Calculated properties

Crystal	Space group	Case	Theory	Remark	Result
loss of one Cl atom from adsorbed MoCl$_{5}$ to the Mo(110) surface, leaving MoCl$_{4}$* and Cl*, at a NH precoverage of 5.3 per nm²	-	in-plane cell area 1.12 nm²	RPBE//rev-vdW-DF2	the layer rearranges into a higher form than its reference, and a lower one may exist; further bonds break past the saddle	E$_{TS}$ relative to the gas-phase reactant -3.55 eV
CH$_{2}$CCCHCHC on Ir(211)	-	-	rev-vdW-DF2	-	shortest C–Ir bond length between adsorbate and surface 1.97 Å; max. C-C bond length (adsorbate) 1.52 Å
low-density amorphous InGaZnO$_{4}$ (4.75 g/cm³) with an O vacancy	-	168-atom supercell, sample 3, E$_{F}$ at the CBM, referenced to ½O$_{2}$	DD-PBE0	a learned potential made the glass; not checked against measurements	formation energy at the most stable site in charge state +2 4.01 eV; formation energy at the most stable site in charge state 0 2.48 eV
clean Ru(0001)	-	ordered monolayer of the alcohol C8H18O (R-OH → RO* + ½ H2, R = octyl), 5.29 × 10¹⁴ molecules/cm², 1 per cell	rev-vdW-DF2	this kind of calculation missed its lab check; such changes were mostly too negative	work function shift relative to the uncoated surface -2.20 eV
amorphous multicomponent oxide with In, Ga and Zn cations in a mole ratio of 1:3:2	-	O atom (bonded to 2 In and 2 Ga; 3.36 Å from the defect) at an O vacancy holding one H (charge -1; as H on metal; the missing O was bonded to 2 In, 1 Ga and 1 Zn; nearest metals In at 2.0 Å, In at 2.2 Å, Ga at 2.2 Å, Zn at 2.3 Å and Ga at 3.5 Å)	LAK on r²SCAN geometries	such values missed their lab check; a learned potential made the glass; metals trap two of the electrons, and in HSE06 such forms are almost never as stable as charge +1	¹⁷O quadrupolar coupling constant C_Q 2.65 MHz
t-Hf$_{0.5}$Zr$_{0.5}$O$_{2}$ (space group P42/nmc) with 6.25% Si on cation sites and 3.12% uncompensated V_O per O site	-	fully relaxed Hf$_{15}$Zr$_{15}$Si$_{2}$O$_{62}$ supercell, one special quasi-random structure	DFT (r2SCAN)	not checked against measurements; the tetragonal cell is distorted, and is tetragonal only on average	calculated electronic band gap (counting any defect levels) 1.15 eV
anatase-type TiO$_{2}$ with a clean exposed (101) plane	-	ordered monolayer of the carboxylic acid C9H18O2 (R-COOH → RCOO* + H*, R = octyl, H* on a surface anion), 2.58 × 10¹⁴ molecules/cm², 1 per cell	rev-vdW-DF2	not checked against measurements	per-molecule reaction energy ΔE$_{r}$ (from the uncoated surface and gaseous reactant, ΔE$_{r}$ < 0 favorable) -1.83 eV; area-normalized reaction energy with respect to the uncoated substrate and the vapor (negative values favorable) -4.7 eV/nm²
CH$_{3}$CCH* → CH$_{3}$CC* + H* on Al/Ni-terminated NiAl(110)	-	-	harmonic transition-state theory on r²SCAN+rVV10//rev-vdW-DF2	the same calculation in rev-vdW-DF2 missed its lab check on barriers	log10 of the forward rate constant in s⁻¹ at 200 °C 1.3; log10 of the forward rate constant in s⁻¹ at 300 °C 3.5; log10 of the forward rate constant in s⁻¹ at 400 °C 5.1; log10 of the site-normalized backward rate constant in s⁻¹ at unit coverages, 300 °C 5.1; common logarithm of the reaction probability per molecule striking the surface from the gas at 300 °C 0.0
hexagonal TaN	#187	WC prototype, tensile loading in the [2-1-10] direction at fixed hydrostatic pressure P = 8 GPa, other stresses relaxed, stress and strain referenced to equilibrium at P	DFT (r2SCAN)	-	ε$_{trans}$ along [0001] at ε$_{axial}$ = +27.5% -3.2 %
hydroxylated α-Al$_{2}$O$_{3}$ (0001) facet with bridge-bonded OH at a surface concentration of 15.3/nm²	-	F atom (bonded to Ti; accepting 2 H bonds from O; one of 2 alike) of intact adsorbed TiF4, surface coverage 0.73 nm⁻²	r²SCAN ΔSCF on r²SCAN+rVV10 geometries	not checked against measurements	ΔBE(F 1s) vs. F bonded to Ti in TiF$_{4}$(g) -3.72 eV; F 1s binding-energy shift excluding final-state relaxation, relative to F bound to Ti in gaseous TiF$_{4}$ -2.53 eV; final-state relaxation contribution to the F 1s chemical shift from fluorine bonded to titanium in the free TiF$_{4}$ molecule -1.19 eV
HfO2/SiO2 on Si0.75Ge0.25(001) strained to Si	-	added P atom (bonded to 1 O at 1.63 Å and 2 Ge at 2.36 Å; 0.3 Å into the Si0.75Ge0.25 from the Si0.75Ge0.25/SiO2 interface at the channel's lower face) at a Si dangling bond (backed by two Ge and one O) with P in place of the Si (charge 0; 0.3 Å into the Si0.75Ge0.25 from the Si0.75Ge0.25/SiO2 interface at the channel's lower face) in a stack	HSE06 ΔSCF	atoms' shifts narrowly missed their lab check; one small model of the interface; the alloy is an ordered stand-in	E$_{VBM}$(Si$_{0.75}$Ge$_{0.25}$) − E$_{CL}$(P 2p3/2), calibrated to one measured line 129.79 eV
cleavage of iodine from surface-bound SiH$_{2}$I$_{2}$, with SiH$_{2}$I and I both staying adsorbed, on tetragonal MoSi$_{2}$(112) terminated by silicon	-	-	rev-vdW-DF2	-	transition-state Si–I bond length for the bond being broken 2.63 Å; abs(ν$_{imag}$) at the TS, rigid slab 85 cm^-1; net Bader charge of the adsorbate at the transition state -0.05 e; zero-point energy correction to the forward activation energy -0.03 eV
a-Ga-Zn-O (cation ratio Ga:Zn = 1:1)	-	O atom (bonded to 3 Ga; to 4 Ga without the defect; 3.29 Å from the defect) at an O vacancy (charge +2; the missing O was bonded to 1 Ga and 2 Zn; nearest metals Ga at 1.8 Å, Zn at 2.1 Å, Zn at 2.2 Å, Ga at 3.2 Å and Zn at 3.5 Å)	DFT (r2SCAN)	not checked against measurements; a learned potential made the glass; without the cell's charged background, about 0.2 eV higher per unit of positive charge; with the core hole its sign may differ	initial-state O 1s binding energy relative to the average for oxygen in the defect-free film 0.27 eV; O 1s binding energy shift in the initial-state approximation, relative to the same atom without the defect -0.24 eV
clean Rh(111)	-	reaction BuSH → C4H9S* + H* (by C-H scission; BuSH = butanethiol), A = 0.99 nm² per cell	RPBE//r²SCAN+rVV10	r2SCAN+rVV10 missed its lab check on barriers; a lower path may exist; its electronic state is in doubt; r2SCAN+rVV10's magnetism here may be an artefact	activation barrier relative to the adsorbed state 0.98 eV; ΔE$_{TS}$ (vs. separated reactants) 0.66 eV
SiO$_{2}$/Si(001)	-	Si dangling bond (backed by three Si, a model of the Pb1 centre) near the interface, 0.6 Å into the Si from interface 2, total charge 0, reaction: Si-H + NH3 → Si-NH2 + H2	hybrid DFT (HSE06)	one path at one site in one model; an end point may not be fully relaxed; more than one step, with one saddle converged; the path dips below its start; not checked against measurements	energy barrier from the initial state to the transition state 0.79 eV
non-crystalline Si$_{3}$N$_{4}$ with 4.3 surface NH$_{2}$ and 4.3 surface NH per square nanometer	-	reaction NH2* + triazole → C2H2N3* + NH3 (triazole = 1,2,4-triazole), surface cell area 1.16 nm², p = 10 Pa	transition-state theory on ωB97M-V//r²SCAN+rVV10	r2SCAN+rVV10 missed its lab check on sticking probabilities; a lower path may exist; its edge-sharing tetrahedra may be unusually reactive; one patch of a glass that a learned potential made; the slab has a lower form	log₁₀ of the net reaction rate per surface site (s⁻¹) at 150 °C, side reactions ignored -5.4; log₁₀ of the net reaction rate per surface site (s⁻¹) at 250 °C, side reactions ignored -4.4; log₁₀ of the net reaction rate per surface site (s⁻¹) at 350 °C, side reactions ignored -3.8; log₁₀ of the net reaction rate per surface site (s⁻¹) at 450 °C, side reactions ignored -3.3